BaTiO2S in Pm, no. 6
functional: PBE
harmonic mean of the directional hole effective masses: 0.753 m_e
G_VRH: 28.47 GPa
Young's modulus E in the Hill approximation: 72.66 GPa
VRH Poisson's ratio: 0.276
longitudinal sound speed in the polycrystalline material: 4.542 km s⁻¹

cubic barium stannate in Pm-3m, no. 221
functional: PBE
ρ_calc: 6.902 g cm⁻³
average nearest-neighbor distance: 2.264 Å
cell parameter a: 4.182 Å
average of the 6 shortest interatomic distances from the Sn site: 2.091 Å
measured: density = 7.238 g/cm³, a = 4.117 Å (cubic)

ordered Hf0.5Ti0.5Si in Pmc21, no. 26, +0.75% (001) biaxial strain
functional: PBE
d_max from Ti to its first coordination shell: 2.810 Å
lattice strain perpendicular to the (001) planes: -0.638 %

H2PbRu2As2O10 in C2/m, no. 12
functional: LAK
remark: not the ground state
net spin moment: 0.1 μB per atom

Si6GeC5 in P31m, no. 157, +2% (0001) biaxial strain
functional: SCAN
theoretical band-gap energy: 1.7 eV

Pb3SnNb2O9 in P-3m1, no. 164, in the unit cell of Ba3SnNb2O9
functional: PBEsol
harmonic mean of the directional hole effective masses: 1.503 m_e

Pt5CoSi2Ge in Pm, no. 6, +2% (001) biaxial strain
functional: PBEsol
net spin moment: 0.1 μB per atom

HfVRe in Imma, +2% uniaxial strain along [100]
functional: optB88-vdW
D(E) averaged from about 0.2 eV below to about 0.2 eV above EF: 0.534 states/eV per atom